Computed values

1. the reaction Hacac* → acac* + H* on Si-terminated CoSi2(111), Hacac: acetylacetone (enol), acac: acetylacetonate: rev-vdW-DF2 (remark: not checked against measurements) surface reaction energy ΔE, each adsorbate in its own cell -0.43 eV
2. surface reaction *HCl → *Cl + *H on the Ru(0001) surface already carrying 7.9 chlorine atoms per nm², 1.02 nm² cell: optB88-vdW//rev-vdW-DF2 (remark: not checked against measurements) surface reaction energy ΔE, each adsorbate in its own cell -0.18 eV
3. clean (110) facet of Mo, reaction toluidine → C7H8N* + H* (by N-H scission; toluidine = p-toluidine), 1.12 nm² cell: rev-vdW-DF2//r²SCAN+rVV10 (remark: not checked against measurements) reaction energy from the separated reactants to the adsorbed products, with the surface annealed -3.45 eV
4. OH-terminated amorphous SiO₂ (4.1 OH nm⁻²), reaction O-[C3H9Si]* + Ir(acac)3 → O-Ir(acac)2* + [C3H9Si]acac (Ir(acac)3 = tris(acetylacetonato)iridium) at a full inhibitor layer of (dimethylamino)trimethylsilane (bound by SiMe3(NMe2) + H* → SiC3H9* + C2H7N; 2.8 per nm²), less one molecule per cell,, 1.45 nm² cell: HSE06-D3(BJ)//r²SCAN+rVV10 (remark: not checked against measurements; one patch of a glass that a learned potential made; the slab has a lower form) reaction energy from the separated reactants to the adsorbed products 1.66 eV, overall energy change of reaction from isolated reactants to isolated products 2.41 eV